HfZr2N3 in No. 164 | DFT (r2SCAN) | energy of formation -1.94 eV per atom
Cd4SeS3 in No. 31 | HSE06+D3 | energy of formation -0.73 eV per atom
Fe7Co2 in No. 164 | DFT (r2SCAN) | energy of formation -0.11 eV per atom
Sc6F in No. 162 | DFT (r2SCAN) | energy of formation -0.72 eV per atom
Cu48AlSn15 in Fmm2 | DFT (r2SCAN) | energy of formation 0.02 eV per atom
LiLaSb in No. 194 | r²SCAN+rVV10 | energy of formation -1.07 eV per atom
Gd3B2N4 in No. 71 | DFT (r2SCAN) | energy of formation -1.55 eV per atom
Fe4GeAs3 in No. 6 | DFT (r2SCAN) | energy of formation -0.05 eV per atom
ZrNbSe4 in No. 10 | rev-vdW-DF2 | energy of formation -1.08 eV per atom
Eu7Er8YTe16 in No. 166 | r²SCAN+rVV10 | energy of formation -1.70 eV per atom
Mg32Rh31BeSi32 in No. 8, without spin polarization | DFT (r2SCAN) | energy of formation -0.72 eV per atom
Cs2Ag2ZrTe4 in No. 21 | HSE06+D3 | energy of formation -0.89 eV per atom